Simulation summary

| crystal | space group | system | functional | remark | result | expt. |
|---|---|---|---|---|---|---|
| Ge2SiN4 | #6 | neutral N vacancy (VN) (site 8 of 8), 42-atom simulation cell | DFT-r2SCAN | doubtful | cell spin magnetic moment 1 μB | - |
| ordered Hf0.6Zr0.4S2 | #12 | atomically thin sheet, 2 ML | MACE-MPA-0+D3(BJ) (machine-learned potential) | - | cleaving energy 0.4 J/m2 | - |
| ordered GaSe0.5S0.5 | - | atomically thin sheet | DFT-PBE | doubtful | electron affinity χ 3.9 eV | - |
| AlB2 | P6/mmm | (11-20) surface, 6.0 Å film | PET-OMat-S (machine-learned potential) | - | specific surface energy 2.1 J/m2 | - |
| WTaO3 | #8 | - | DFT-PBEsol | - | computed energy gap 0.0 eV | - |
| VNbTi2Si8 | #25 | substitutional Ge on the Si site (Ge_Si) (site 1 of 8), x_Ge = 12.5% | DFT-r2SCAN | - | electronic DOS in a window of about ±0.4 eV centered on the Fermi energy 0.404 states/eV per atom | - |
| AuAg (101) | #123 | 7.0 Å thick film | DFT-PBEsol | - | average nearest-neighbor distance ⟨dNN⟩ 2.854 Å; film thickness (nucleus to nucleus) 4.715 Å; shortest interatomic distance d_min 2.854 Å | - |
| Au3In | I4/mmm | (100) surface, 6.2 Å film | DFT-PBEsol | - | average nearest-neighbor distance ⟨dNN⟩ 2.867 Å; film thickness (nucleus to nucleus) 4.524 Å; shortest interatomic distance d_min 2.823 Å | - |
| Mg2CdZnO4 | Cmmm | F substituting for O (next to 2 Cd, 2 Mg and 2 Zn), under -2% of biaxial strain in the (110) plane, 6.25% F | DFT-PBEsol | - | a 6.101 Å; cell length b 6.423 Å; c lattice constant 4.314 Å; average of the 6 shortest interatomic distances from the doping site 2.289 Å; volume change per atom 1.527 % | - |
| Be2Si2As3P | Pm | neutral Be-on-As antisite (site 1 of 3), 32-atom cell | DFT-PBEsol | - | mean outward displacement of first-shell atoms from the defect site 0.016 Å; displacement d_max of the most displaced host atom 0.151 Å | - |
| ZnHgSeTe | R3m | (11-20) surface, 4.3 Å film | DFT-r2SCAN | - | specific surface energy 0.1 J/m2 | - |
| AlB3N4 | - | sheet | TPSS | - | electron affinity χ 1.3 eV | - |
| Sn3PbO4 | #25 | atomically thin sheet, 1-layer slab | DFT (LDA) | - | computed lowest direct bandgap 2.768 eV | - |
| Ti3CN2 | P-3m1 | - | DFT-PBE | without LO-TO splitting | highest optical phonon frequency at Γ 642 cm⁻¹ | - |
| SrSi2 (110) | #141 | 4.6 Å thick film | vdW-DF-cx | doubtful | vacuum work function 2.7 eV | - |
| InGaPAs | R3m | (11-20) surface, 8.3 Å film | DFT-PBE | - | E_vac − E_VBM 5.1 eV | - |
| Mo2SSe2Te | #156 | neutral Se vacancy (VSe) (site 2 of 2), 24-atom simulation cell | DFT (LDA) | doubtful | cell spin magnetic moment 0.011 μB | - |
| ordered Ge0.375Si0.625 | #6 | substitutional Ga on the Si site (GaSi) (site 5 of 5), 1-in-20 replacement | revPBE | doubtful: it includes the strain energy of another functional's geometry | substitution energy 0.4 eV | - |
| Zr2Ge2PCl | #99 | substitutional As on the Ge site (AsGe), 1-in-8 replacement | revPBE | doubtful | electronic DOS in a window of about ±0.4 eV centered on the Fermi energy 0.267 states/eV per atom | - |
| TiSi (100) | #65 | 7.2 Å thick film | DFT-PBEsol | - | vacuum work function 4.0 eV | - |
| GaAlNP | P3m1 | (11-20) surface, 7.0 Å film | DFT (LDA) | - | electron affinity χ 4.2 eV | - |
| ZnSc2GeO6 | #146 | - | DFT-PBE | - | G_Hill 65.89 GPa; E_VRH 164.5 GPa; second-order elastic constant C11 282.9 GPa; second-order elastic constant C12 124.2 GPa | - |
| AlGa3N2P2 | #8 | - | DFT-r2SCAN | - | average electron effective mass 0.17 m₀ | - |
| HfZrTiN3 | P3m1 | neutral B interstitial, 24-atom cell, from the pure elements | DFT (LDA) | - | ΔEf 5.7 eV | - |
| LaIrSi3 | I4mm | neutral Ir-on-Si antisite (5-fold site), 25-atom cell, from the pure elements | rSCAN | doubtful: it includes the strain energy of another functional's geometry | ΔEf -0.4 eV | - |
| CrReO4 | P-43m | N substituting for O, 12.5% N | HSEsol | - | computed largest gap near EF 0.557 eV; computed occupied-unoccupied gap 0.557 eV; cell spin magnetic moment 9 μB; maximum atom-resolved spin moment 3.257 μB | - |
| stishovite (SiO2) | P42/mnm | (001) surface, 12.1 Å film | DFT (LDA) | doubtful: it includes the strain energy of another functional's geometry | specific surface energy 3.2 J/m2 | SiO2 (amorphous): mean surface energy = 0.259 J/m² (296 K, surface enthalpy, dried precipitated silica gel, heat of solution calorimetry) |
| gamma-Ge3N4 | - | - | DFT (LDA) | doubtful: it includes the strain energy of another functional's geometry | E_form -0.4 eV per atom | Ge3N4 (phase not stated): formation enthalpy = -15.7 kcal/mol (298 K) |
| GaSe | - | atomically thin sheet | DFT-r2SCAN | - | computed energy gap 2.7 eV | - |
| AlGa2N3 | #119 | substitutional Sn on the Al site (SnAl), 1-in-5 replacement | DFT-PBEsol | - | a 3.193 Å; c lattice constant 13.49 Å; average of the 4 shortest interatomic distances from the doping site 2.097 Å; volume change per atom 3.564 % | - |
| ordered Ge0.875Si0.125 | #160 | substitutional As on the Ge site (AsGe) (site 3 of 7), 1-in-28 replacement | DFT (LDA) | - | computed occupied-unoccupied gap 0.000 eV | - |
| BiSbSeTe2 (010) | #8 | 8.5 Å thick film | DFT-PBEsol | - | E_vac − E_VBM 4.7 eV | - |